DFT results

compound & symmetry & functional & result \\
\hline
NaTl2AsCl6 & R-3 & r2SCAN+rVV10 & electrons per atom (filled shells, Tl 6s) 2.0; band centre from the valence band top (filled shells, Tl 6s) -3.07 eV; electrons per atom (filled shells, Tl 6p) 0.7; electrons per atom (filled shells, As 4s) 2.0; band centre from the valence band top (filled shells, As 4s) -8.87 eV; electrons per atom (filled shells, As 4p) 2.2 \\
Zr2Be2Cd & Cmmm & DFT-r2SCAN & electrons per atom (filled shells, Zr 4d) 3.0; band centre from the Fermi level (filled shells, Zr 4d) -1.32 eV; electrons per atom (filled shells, Cd 4d) 9.9; band centre from the Fermi level (filled shells, Cd 4d) -8.65 eV \\
Sm-Ni-Ga compound SmNiGa & Pnma & DFT-r2SCAN & electrons per atom (filled shells, Ga 4p) 2.3; band centre from the Fermi level (filled shells, Ga 4p) -2.32 eV \\
half-Heusler TiNiSb & - & DFT-r2SCAN & electrons per atom (filled shells, Sb 5p) 3.9; band centre from the Fermi level (filled shells, Sb 5p) -4.66 eV \\
Cr-Zn compound CrZn2 & C2/m & DFT-r2SCAN & electrons per atom (filled shells, Cr 3d) 5.3; band centre from the Fermi level (filled shells, Cr 3d) -2.09 eV; electrons per atom (filled shells, Zn 3d) 10; band centre from the Fermi level (filled shells, Zn 3d) -7.68 eV \\
Ba6SbS4 & Cmcm & r2SCAN+rVV10 & electrons per atom (filled shells, Ba 5p) 6.0; band centre from the Fermi level (filled shells, Ba 5p) -14.28 eV; electrons per atom (filled shells, Sb 5s) 1.8; band centre from the Fermi level (filled shells, Sb 5s) -8.54 eV; electrons per atom (filled shells, Sb 5p) 4.9; band centre from the Fermi level (filled shells, Sb 5p) -1.75 eV \\
Ti6SiTe2 & P-62m & DFT-r2SCAN & electrons per atom (filled shells, Ti 3d) 3.1; band centre from the Fermi level (filled shells, Ti 3d) -1.62 eV; electrons per atom (filled shells, Si 3p) 3.2; band centre from the Fermi level (filled shells, Si 3p) -3.28 eV; electrons per atom (filled shells, Te 5s) 1.6; band centre from the Fermi level (filled shells, Te 5s) -13.35 eV \\
KZnAs (potassium zinc arsenide) & P63/mmc & r2SCAN+rVV10 & electrons per atom (filled shells, As 4p) 4.7; band centre from the valence band top (filled shells, As 4p) -2.08 eV \\
Li2Co(CO3)2·4H2O & C2/c & r2SCAN+U+rVV10 & electrons per atom (filled shells, Co 3d) 7.2; band centre from the valence band top (filled shells, Co 3d) -2.16 eV; electrons per atom (filled shells, H 1s) 0.4; band centre from the valence band top (filled shells, H 1s) -7.42 eV; electrons per atom (filled shells, C 2p) 1.4; band centre from the valence band top (filled shells, C 2p) -6.33 eV \\
CsNbS3 & P21/m & r2SCAN+rVV10 & electrons per atom (filled shells, Cs 5p) 6.0; band centre from the valence band top (filled shells, Cs 5p) -7.47 eV; electrons per atom (filled shells, Nb 4d) 3.8; electrons per atom (filled shells, S 3p) 4.6; band centre from the valence band top (filled shells, S 3p) -2.00 eV \\
Tl2USnSe4 & P2/m & r2SCAN+rVV10 & electrons per atom (filled shells, Sn 5s) 1.9; band centre from the valence band top (filled shells, Sn 5s) -5.56 eV; electrons per atom (filled shells, Sn 5p) 1.7; electrons per atom (filled shells, Se 4p) 4.4; band centre from the valence band top (filled shells, Se 4p) -2.79 eV \\
BaY2Si6 (barium yttrium silicide) & P6/mmm & DFT-r2SCAN & electrons per atom (filled shells, Ba 5p) 5.9; band centre from the Fermi level (filled shells, Ba 5p) -13.17 eV; electrons per atom (filled shells, Y 4d) 2.2; band centre from the Fermi level (filled shells, Y 4d) -2.60 eV; electrons per atom (filled shells, Si 3p) 3.0; band centre from the Fermi level (filled shells, Si 3p) -4.02 eV \\
Ho-Cu-In compound HoCu4In & F-43m & DFT-r2SCAN & electrons per atom (filled shells, Ho 5d) 2.4; band centre from the Fermi level (filled shells, Ho 5d) -3.13 eV; electrons per atom (filled shells, Cu 3d) 9.7; band centre from the Fermi level (filled shells, Cu 3d) -3.22 eV; electrons per atom (filled shells, In 5s) 1.2; band centre from the Fermi level (filled shells, In 5s) -6.33 eV \\
TiV5Mo4 & P4/mmm & DFT-r2SCAN & electrons per atom (filled shells, Ti 3d) 2.9; band centre from the Fermi level (filled shells, Ti 3d) -1.23 eV; electrons per atom (filled shells, V 3d) 3.9; band centre from the Fermi level (filled shells, V 3d) -1.54 eV; electrons per atom (filled shells, Mo 4d) 5.4; band centre from the Fermi level (filled shells, Mo 4d) -2.16 eV \\
Ba2MgO2Cl2 & I4/mmm & DFT-r2SCAN & electrons per atom (filled shells, Ba 5p) 6.0; band centre from the valence band top (filled shells, Ba 5p) -11.09 eV; electrons per atom (filled shells, O 2p) 5.5; band centre from the valence band top (filled shells, O 2p) -1.12 eV; electrons per atom (filled shells, Cl 3p) 5.8; band centre from the valence band top (filled shells, Cl 3p) -3.16 eV \\
Y-Mg-Cu compound Y5Mg16Cu5 & Cmcm & DFT-r2SCAN & electrons per atom (filled shells, Y 4d) 2.5; band centre from the Fermi level (filled shells, Y 4d) -1.60 eV; electrons per atom (filled shells, Cu 3d) 9.8; band centre from the Fermi level (filled shells, Cu 3d) -3.23 eV \\
Tl2CeP2S7 & P21/c & r2SCAN+rVV10 & electrons per atom (filled shells, P 3p) 2.8; electrons per atom (filled shells, S 3p) 4.5; band centre from the valence band top (filled shells, S 3p) -3.33 eV \\
Hf-Zr-Ru-Rh compound HfZrRuRh & F-43m & DFT-r2SCAN & electrons per atom (filled shells, Rh 4d) 8.3; band centre from the Fermi level (filled shells, Rh 4d) -3.50 eV \\
ZrTi3In2N2 (zirconium titanium indium nitride) & P3m1 & DFT-r2SCAN & electrons per atom (filled shells, Zr 4d) 2.9; band centre from the Fermi level (filled shells, Zr 4d) -2.56 eV; electrons per atom (filled shells, Ti 3d) 2.7; band centre from the Fermi level (filled shells, Ti 3d) -2.57 eV; electrons per atom (filled shells, In 5s) 1.1; band centre from the Fermi level (filled shells, In 5s) -5.87 eV \\
CrTaMoO6 (chromium tantalum molybdenum oxide) & C2/c & r2SCAN+U & electrons per atom (filled shells, Cr 3d) 4.1; band centre from the valence band top (filled shells, Cr 3d) -2.95 eV; electrons per atom (filled shells, Ta 5d) 2.3; band centre from the valence band top (filled shells, Ta 5d) -5.39 eV; electrons per atom (filled shells, Mo 4d) 3.7; band centre from the valence band top (filled shells, Mo 4d) -3.94 eV \\
Na4SnSi2Se6 & C2 & DFT-r2SCAN & electrons per atom (filled shells, Sn 5s) 1.9; band centre from the valence band top (filled shells, Sn 5s) -5.42 eV; electrons per atom (filled shells, Sn 5p) 1.6; electrons per atom (filled shells, Si 3p) 2.4; electrons per atom (filled shells, Se 4p) 4.8; band centre from the valence band top (filled shells, Se 4p) -2.50 eV \\
RbCeMnSe3 (rubidium cerium manganese selenide) & Cmcm & r2SCAN+rVV10 & electrons per atom (filled shells, Rb 4p) 6.0; band centre from the valence band top (filled shells, Rb 4p) -11.60 eV; electrons per atom (filled shells, Ce 5d) 1.8; electrons per atom (filled shells, Ce 4f) 1.2; band centre from the valence band top (filled shells, Ce 4f) -0.23 eV; electrons per atom (filled shells, Mn 3d) 5.3 \\
Sr2Au3Zn4Ga & P-4m2 & DFT-r2SCAN & electrons per atom (filled shells, Ga 4p) 3.2; band centre from the Fermi level (filled shells, Ga 4p) -2.58 eV \\
Au-Zr-Al compound Au2ZrAl & Fm-3m & DFT-r2SCAN & electrons per atom (filled shells, Au 5d) 9.5; band centre from the Fermi level (filled shells, Au 5d) -5.70 eV; electrons per atom (filled shells, Zr 4d) 3.2; band centre from the Fermi level (filled shells, Zr 4d) -3.29 eV; electrons per atom (filled shells, Al 3p) 2.6; band centre from the Fermi level (filled shells, Al 3p) -3.92 eV \\